First-principles data

At the transition-state theory on rev-vdW-DF2//r2SCAN+rVV10 level, MoO2Cl2 adsorbed on a full inhibitor layer of acetylacetone (enol) (bound by Hacac → C5H7O2* + H*; 2.6 per nm²), less one molecule per cell, on clean C54-TiSi2(001) (simulation cell cross-section 1.57 nm²) (remark: not checked against measurements; the slab has a lower form; with estimated vibrations) shows an Arrhenius activation energy of molecular desorption at 400 °C of 3.91 eV, a log10 of the rate coefficient for molecular desorption in s⁻¹ at 250 °C of -18.5, a log10 of the rate coefficient for molecular desorption in s⁻¹ at 400 °C of -10.0 and a log10 of the rate coefficient for molecular desorption in s⁻¹ at 550 °C of -4.7. According to PBEsol with a finer k-mesh on r2SCAN+rVV10 geometries, a wurtzite Al0.67Sc0.33N(0001) film sandwiched between Hf-terminated HfN(111) electrodes under short-circuit conditions (8 cation planes in the film, cation-ordered with zigzag chains of the minority species, lattice mismatch taken up by straining the rock-salt HfN, sharp-interface monodomain model) (remark: the same calculation in HSE06 missed its lab check; a band edge is near the Fermi level in r2SCAN+rVV10, so carriers may spill into the film) has a Schottky barrier for electrons ΦBn (P away from the contact) of 0.49 eV, a conduction-band offset from the electrode Fermi level (P toward the interface) of 0.09 eV, a depth of the valence-band maximum below the electrode Fermi level (P away from the interface) of 2.20 eV and a p-type Schottky barrier with polarisation pointing towards the interface of 2.61 eV.